cubic diamond (carbon), interstitial Ar, BTE-RTA at 300 K, neutral defect density of 1e20 cm^-3 / HSE06 (partly with r2SCAN force constants) + T-matrix and Boltzmann transport (remark: the same calculation in r2SCAN missed its lab check; from a small supercell, whose images affect the defect strongly) / phonon frequency (below which 50% of the heat is carried) 4.8 THz / phonon mean free path (below which 50% of the heat is carried) 2400 nm
4H-carborundum, W replacing C, 4H, W_C(h), off-center and interstitial-plus-vacancy-like, charge +3, 1 unpaired electron, [W_C] = 1e20 cm⁻³, free-carrier scattering not included, 300 K, RTA / r2SCAN + T-matrix and Boltzmann transport (remark: this method missed its lab check on dopants that give free carriers; the defect's scattering is probably a little low; leaves out scattering by the defect's spin or reorientation) / phonon frequency (below which 50% of the heat is carried) 2.1 THz / phonon mean free path (below which 50% of the heat is carried) 700 nm
β-trisilicon tetranitride, Zn replacing Si, charge q = 0, 2S = 2, n_def = 1×10²⁰ cm⁻³, T = 300 K, BTE-RTA / HSE06 (partly with r2SCAN force constants) + T-matrix and Boltzmann transport (remark: the same calculation in r2SCAN missed its lab check; leaves out scattering by the defect's spin or reorientation; may not be converged in the phonon mesh; this method makes the pure crystal's conductivity far too high; the force constants are rough) / phonon frequency (below which 50% of the heat is carried) 2.6 THz / phonon mean free path (below which 50% of the heat is carried) 430 nm
monoclinic hafnium dioxide (P2₁/c, #14), Mn replacing Hf, charge state -2, 5 unpaired electrons, free-carrier scattering neglected, defect concentration 1 × 10²⁰ cm⁻³, T = 300 K, RTA / r2SCAN + T-matrix and Boltzmann transport (remark: this method missed its lab check on dopants that give free carriers; the defect's scattering is probably a little low; leaves out scattering by the defect's spin or reorientation; the host's anharmonic force constants fit less well than usual) / phonon frequency (below which 50% of the heat is carried) 2.2 THz / phonon mean free path (below which 50% of the heat is carried) 39 nm
rock-salt magnesia, interstitial Na, +1 charge state, 1 × 10²⁰ defects per cm³, at 300 K within the relaxation time approximation, excluding scattering by free carriers / HSE06 (partly with r2SCAN force constants) + T-matrix and Boltzmann transport (remark: the same calculation in r2SCAN missed its lab check on dopants that give free carriers; the defect's scattering is probably a little low; may not be converged in the phonon mesh) / phonon frequency (below which 50% of the heat is carried) 6.3 THz / phonon mean free path (below which 50% of the heat is carried) 26 nm
zinc-blende gallium(III) arsenide (F4̄3m, #216), interstitial F, +1 charge state, 1 × 10²⁰ defects per cm³, at 300 K within the relaxation time approximation, excluding scattering by free carriers / r2SCAN + T-matrix and Boltzmann transport (remark: this method missed its lab check on dopants that give free carriers; the defect's scattering is probably a little low; rough, as an atom is too loosely held to be harmonic; its structure depends on the supercell's size) / phonon frequency (below which 50% of the heat is carried) 1.8 THz / phonon mean free path (below which 50% of the heat is carried) 110 nm
bixbyite indium sesquioxide, Li replacing In, In(C2) site, +1 charge state, 1 unpaired electron, without free-carrier scattering, defect density 1×10^20 cm^-3, at 300 K, relaxation-time approx. / r2SCAN + T-matrix and Boltzmann transport (remark: this method missed its lab check on dopants that give free carriers; the defect's scattering is probably a little low; leaves out scattering by the defect's spin or reorientation; rough, as an atom is too loosely held to be harmonic) / phonon frequency (below which 50% of the heat is carried) 1.2 THz / phonon mean free path (below which 50% of the heat is carried) 170 nm
zinc-blende indium(III) arsenide (F4̄3m, #216), interstitial B, +1 charge state, 1 × 10²⁰ defects per cm³, at 300 K within the relaxation time approximation, excluding scattering by free carriers / HSE06 (partly with r2SCAN force constants) + T-matrix and Boltzmann transport (remark: the same calculation in r2SCAN missed its lab check on dopants that give free carriers; the defect's scattering is probably a little low; from a small supercell, whose images affect the defect strongly) / phonon frequency (below which 50% of the heat is carried) 0.79 THz / phonon mean free path (below which 50% of the heat is carried) 380 nm